DFT results

CCSD(T)//PBE0-D3(BJ) run on the gas-phase reaction TeMe(tBu) → TeMe + tBu (remark: spin-orbit coupling is treated only roughly) finished: bond dissociation enthalpy at 298 K = 206.9 kJ/mol
ωB97M-V//PBE0-D3(BJ) run on gas-phase reaction V(iPr)4 → V(iPr)3 + iPr finished: bond dissociation enthalpy at 298 K = 184.3 kJ/mol, Gibbs energy of reaction at 298 K and 1 bar = 125 kJ/mol, Gibbs energy of reaction at 500 K and 1 bar = 85 kJ/mol, Gibbs energy of reaction at 700 K and 1 bar = 46 kJ/mol
ωB97M(2)//PBE0-D3(BJ) run on the gas-phase reaction GeF4(CO) → GeF4 + CO (remark: not checked against measurements; a ligand is only loosely held) finished: bond dissociation enthalpy at 298 K = 5.7 kJ/mol
CCSD(T)//PBE0-D3(BJ) run on the gas-phase reaction PbF3 → PbF2 + F finished: bond dissociation enthalpy at 298 K = 122.4 kJ/mol
ωB97M(2)//PBE0-D3(BJ) run on gas-phase reaction SiMe3(CH2tBu) → SiMe3 + CH2tBu finished: bond dissociation enthalpy at 298 K = 374.5 kJ/mol
ωB97M-V//PBE0-D3(BJ) run on gas-phase reaction SnCl2(NMe2)2 → SnCl(NMe2)2 + Cl finished: bond dissociation enthalpy at 298 K = 364.5 kJ/mol, Gibbs energy of reaction at 298 K and 1 bar = 320 kJ/mol, Gibbs energy of reaction at 500 K and 1 bar = 288 kJ/mol, Gibbs energy of reaction at 700 K and 1 bar = 257 kJ/mol
ωB97M-V//PBE0-D3(BJ) run on gas-phase reaction AsH2Me → AsH2 + Me finished: bond dissociation enthalpy at 298 K = 261.8 kJ/mol, Gibbs energy of reaction at 298 K and 1 bar = 218 kJ/mol, Gibbs energy of reaction at 500 K and 1 bar = 187 kJ/mol, Gibbs energy of reaction at 700 K and 1 bar = 157 kJ/mol
CCSD(T)//PBE0-D3(BJ) run on gas-phase reaction SiCpMe3 → SiCpMe2 + Me finished: bond dissociation enthalpy at 298 K = 383.1 kJ/mol
r²SCAN-D4//PBE0-D3(BJ) run on gas-phase reaction SiMe2(NMe2)2 → SiMe2(NMe2) + NMe2 (remark: not checked against measurements) finished: bond dissociation enthalpy at 298 K = 362.8 kJ/mol
r²SCAN-D4//PBE0-D3(BJ) run on the gas-phase reaction Nb(OH)5 → Nb(OH)4 + OH (remark: not checked against measurements) finished: bond dissociation enthalpy at 298 K = 416.8 kJ/mol
ωB97M(2)//PBE0-D3(BJ) run on the gas-phase reaction HfCl3(NHiPr) → HfCl3 + NHiPr (remark: not checked against measurements) finished: bond dissociation enthalpy at 298 K = 436.9 kJ/mol
ωB97M(2)//PBE0-D3(BJ) run on gas-phase reaction Si(NSi2H6)(OMe)3 → Si(OMe)3 + NSi2H6, NSi2H6: disilylamido (remark: not checked against measurements) finished: bond dissociation enthalpy at 298 K = 522.2 kJ/mol
ωB97M(2)//PBE0-D3(BJ) run on gas-phase reaction GeMe3(NiPr2) → GeMe3 + NiPr2 (remark: not checked against measurements) finished: bond dissociation enthalpy at 298 K = 311.6 kJ/mol
CCSD(T)//PBE0-D3(BJ) run on the gas-phase reaction Se(NCO)2 → Se(NCO) + NCO (remark: not checked against measurements) finished: bond dissociation enthalpy at 298 K = 247.7 kJ/mol
r²SCAN-D4//PBE0-D3(BJ) run on the gas-phase reaction Pt(C5Me5)Me3 → PtMe3 + C5Me5 (remark: not checked against measurements) finished: bond dissociation enthalpy at 298 K = 278.0 kJ/mol
PBE0-D3(BJ) run on gas-phase reaction Zn(acac)2(CO) → Zn(acac)2 + CO, acac: acetylacetonato (remark: not checked against measurements; a ligand is only loosely held) finished: bond dissociation enthalpy at 298 K = 7.4 kJ/mol, reaction entropy at 298 K and 1 bar = 91 J/(mol K)